DFT results

| Compound | Space group | System | Functional | Remark | Result |
|---|---|---|---|---|---|
| Y$_{2}$Cu$_{3}$Ga$_{5}$ | #72 | - | DFT (r2SCAN) | - | elongation ratio of the Wulff shape 1.04; flatness of the equilibrium crystal shape 1.04; Wulff area fraction of the main facet family 24 %; surface energy weighted by Wulff facet area fractions 1.326 J/m^2; ΔE$_{f}$ (5 nm particle) -0.358 eV atom⁻¹; Wulff shape sphericity Ψ 0.95 |
| CdAsP | #33 | $\mathrm{Zn_{i}}$ | r2SCAN, against HSE06's band edges | - | depth of the donor charge transition level from the CBM 1.22 eV; min(E$_{T}$ − E$_{V}$, E$_{C}$ − E$_{T}$) for the deepest defect level 0.61 eV |
| V$_{3}$SiC(130) | #63 | - | DFT (r2SCAN) | - | surface energy γ 2.00 J/m^2 |
| SrSi$_{6}$N$_{8}$(110) | #44 | - | DD-RSH-CAM, as a correction to r2SCAN | - | DD-RSH-CAM ionization potential 5.57 eV; electron affinity (EA) from the DD-RSH-CAM hybrid functional 0.18 eV |
| MnNi$_{3}$Ge$_{2}$ | #11 | - | DFT (r2SCAN) | - | mean E$_{vac}$ for a set of vacancies 0.78 eV |
| ordered ZnSnSb$_{0.5}$P$_{1.5}$ | #5 | - | r2SCANh | - | calculated min. direct gap 1.15 eV; calculated band gap including spin-orbit coupling 1.09 eV; crystallographic density D$_{x}$ 4.94 g/cm3; E$_{hull}$ (compound itself excluded from the hull) 35 meV per atom |
| ReNi$_{2}$ | #71 | - | DFT (r2SCAN) | - | crystallographic density D$_{x}$ 14.28 g/cm3; E$_{hull}$ (compound itself excluded from the hull) 61 meV per atom; cohesive energy per atom 5.61 eV atom⁻¹; electronic DOS g(E$_{F}$) 0.42 per eV per atom |
| Fe$_{3}$Al$_{2}$Si$_{3}$ | #2 | $\mathrm{Na_{i}}$ | DFT (r2SCAN) | with one Al atom pushed out of its site, with the framework broken | binding energy (BE) of one additional Na atom -4.73 eV |